compound; space group; system; theory; remark; result
bixbyite In₂O₃; Ia3̄, No. 206; Os_In defect, charge +1, spin 1, on the In site with 6 O at a mean 2.18 Å, about Ci symmetry, nucleus: In with 6 O at 2.12 to 2.29 Å, 3.35 Å from the atom with the most spin, mean of 2 alike; hybrid DFT (HSE06); the sign means little, as η is near 1; "¹¹⁵In nuclear quadrupole coupling constant 131 MHz; asymmetry parameter of the electric-field-gradient (EFG) tensor 0.98"
hydroxylated monoclinic HfO₂(001), with 7.6 bridging OH per nm²; -; "reaction O-H* + O-ZnEt* → (O)2Zn* + C2H6 (later ligand exchange; following O-H* + ZnEt2 → O-ZnEt* + C2H6; the grafted Zn is bonded to two O and one OH of the surface), cell area 1.06 nm²"; transition-state theory on rev-vdW-DF2//r2SCAN+rVV10; r2SCAN+rVV10 missed its lab check on barriers; "common logarithm of the barrier-crossing rate coefficient in s⁻¹ at 100 °C -8.3; common logarithm of the barrier-crossing rate coefficient in s⁻¹ at 200 °C -3.9; common logarithm of the barrier-crossing rate coefficient in s⁻¹ at 300 °C -1.0; common logarithm of the barrier-crossing rate coefficient in s⁻¹ at 400 °C 1.0"
substitutional Os on the Pt site in freestanding 1T-PtS₂ monolayer; -; -; rev-vdW-DF2; such values missed their lab check; "E(0/+1) - E_VBM 0.20 eV; E_CBM - E(0/+1) 1.56 eV; Fermi-level position of the +1/0 charge-state transition, with the vacuum level as zero -6.36 eV; E(-1/0) - E_VBM 1.24 eV; E_CBM - E(-1/0) 0.52 eV; Fermi-level position of the 0/-1 charge-state transition, with the vacuum level as zero -5.32 eV"
antipolar Pbca phase of HfO₂ with La and Ta substituted on 6.25% and 6.25% of the cation sites, respectively; -; in-plane cell vectors of the polar phase's (001) plane scaled by +2% biaxial strain, own orientation of lowest energy, one special quasi-random Hf₂₈La₂Ta₂O₆₄ cell; r2SCAN+rVV10; -; "average Bader charge of La 2.15 e; average Bader charge of Hf 2.73 e; average Bader charge of Ta 3.04 e; average Bader charge of O -1.36 e"